At the PBEsol level, FeNiB2 (space group Amm2) shows a unit cell dimension a of 2.991 angstrom, a lattice parameter b of 2.855 angstrom and a unit cell dimension c of 7.271 angstrom.

At the PBE level, Zr incorporated on the Nb sublattice (ZrNb) in scandium orthoniobate (space group Pmc21, No. 26) (1/4 substitution) shows a unit cell dimension a of 3.384 angstrom, a lattice parameter b of 5.427 angstrom, a unit cell dimension c of 7.520 angstrom, an average distance from the dopant site to its 7 nearest neighbors of 2.176 angstrom and a relative change in volume per atom of 2.109 %.

At the PBEsol level, O incorporated on the F sublattice (OF) in cubic calcium difluoride (1/16 substitution) shows a unit cell dimension a of 5.429 angstrom, an average distance from the dopant site to its 4 nearest neighbors of 2.363 angstrom and a relative change in volume per atom of 0.508 %.

According to PBE, S incorporated on the N sublattice (SN) (site 2 of 2) in β-trisilicon tetranitride (1/24 substitution) has a unit cell dimension a of 7.735 angstrom, a unit cell dimension c of 2.959 angstrom, an average distance from the dopant site to its 3 nearest neighbors of 2.160 angstrom and a relative change in volume per atom of 3.010 %.

At the LDA level, CdHg2Mg2S2Te3 (space group Cm, No. 8) shows a unit cell dimension a of 22.65 angstrom, a lattice parameter b of 4.351 angstrom, a unit cell dimension c of 6.001 angstrom, a density of 5.868 g/cc, an average nearest-neighbor distance ⟨dNN⟩ of 2.586 angstrom and a β angle of the conventional unit cell of 105.0 °.

At the PBEsol level, Mg incorporated on the Al sublattice (MgAl) in AlBi3Ga2 (space group P3m1, No. 156) (1/4 substitution) shows a unit cell dimension a of 4.488 angstrom, a unit cell dimension c of 11.03 angstrom, an average distance from the dopant site to its 4 nearest neighbors of 2.803 angstrom and a relative change in volume per atom of 0.614 %.

At the PBEsol level, Ga incorporated on the Zn sublattice (GaZn) (site 3 of 3) in MgO2Zn (space group P3m1, No. 156) (11.1% Ga-doped) shows a unit cell dimension a of 3.275 angstrom, a unit cell dimension c of 15.45 angstrom, an average distance from the dopant site to its 4 nearest neighbors of 1.894 angstrom and a relative change in volume per atom of 0.777 %.

According to PBEsol, a sheet of GeSc2SeTe3 has a unit cell dimension a of 3.948 angstrom and a z_max − z_min of the atomic positions of 10.68 angstrom.

At the PBE level, As2CoLi2Mn (space group P-4m2, No. 115) (remark: doubtful) shows a unit cell dimension a of 3.817 angstrom, a unit cell dimension c of 6.255 angstrom, a density of 5.057 g/cc, an average nearest-neighbor distance ⟨dNN⟩ of 2.502 angstrom and a shortest interatomic distance of 2.409 angstrom.

According to PBE, O8TiV3 (space group Immm, No. 71) has a unit cell dimension a of 5.747 angstrom, a lattice parameter b of 6.486 angstrom, a unit cell dimension c of 6.523 angstrom, a density of 4.490 g/cc, an average nearest-neighbor distance ⟨dNN⟩ of 1.923 angstrom and a shortest interatomic distance of 1.914 angstrom.

At the PBEsol level, C2SiTi (space group R3m, No. 160) shows a unit cell dimension a of 3.169 angstrom and a unit cell dimension c of 15.99 angstrom.

At the r2SCAN level, Sb incorporated on the As sublattice (SbAs) (site 1 of 4) in As4In5P (space group Cm, No. 8) (1/12 substitution) shows a unit cell dimension a of 7.467 angstrom, a lattice parameter b of 4.312 angstrom, a unit cell dimension c of 17.77 angstrom, an average distance from the dopant site to its 4 nearest neighbors of 2.778 angstrom and a relative change in volume per atom of 1.480 %.

At the r2SCAN level, La incorporated on the Sr sublattice (LaSr) in cubic strontium disilicide (1/16 substitution) shows a unit cell dimension a of 6.536 angstrom, an average distance from the dopant site to its 8 nearest neighbors of 3.258 angstrom and a relative change in volume per atom of -0.238 %.

At the PBEsol level, W incorporated on the Nb sublattice (WNb) (3-fold site) in C2INb3 (space group P-3m1, No. 164) (16.7% W-doped) shows a unit cell dimension a of 3.204 angstrom, a unit cell dimension c of 9.512 angstrom, an average distance from the dopant site to its 3 nearest neighbors of 2.119 angstrom and a relative change in volume per atom of -1.916 %.

At the r2SCAN level, Nb incorporated on the Ti sublattice (NbTi) (site 5 of 6) in N2O3Ti3 (space group Cm, No. 8) (16.7% Nb-doped) shows a unit cell dimension a of 9.684 angstrom, a lattice parameter b of 3.886 angstrom, a unit cell dimension c of 9.935 angstrom, an average distance from the dopant site to its 6 nearest neighbors of 2.040 angstrom and a relative change in volume per atom of 2.151 %.

At the r2SCAN level, CuScTe2 (space group P3m1, No. 156) shows a unit cell dimension a of 4.213 angstrom, a unit cell dimension c of 6.771 angstrom, a density of 5.803 g/cc, an average nearest-neighbor distance ⟨dNN⟩ of 2.654 angstrom and a shortest interatomic distance of 2.570 angstrom.